{"formula": "fluorinated m-HfO₂(1̄11) at a coverage of 18.3 F atoms nm⁻²", "case": "surface F atom (bonded to Hf, and to Al of the adsorbate; 0.4 Å below the adsorbate-free surface's top heavy atom) beside reacted AlHMe2 (split into CH3Al (on F) and CH4 (with no bond to the surface)), θ = 0.76 nm⁻²", "xc": "PBEsol ΔSCF on r2SCAN+rVV10 geometries", "remark": "its lab check passed, but had no case like this; the surface is metastable, as it has a lower form; other products may be lower; less sure, as electrons probably drifted into a level that the hole pulls down", "F 1s BE (vs. E_vac of the adsorbate-free surface, one-point calibration to experiment) [eV]": 693.12}